DFT results

[DFT (r2SCAN)] RuCoSi2 [#4], under biaxial strain of -3% in the (001) plane: net magnetic moment μ = 0.25 μB per atom
[MACE-MPA-0+D3(BJ) (machine-learned potential)] InGaZnO4 [R3m]: atomic volume = 12.0 Å3/atom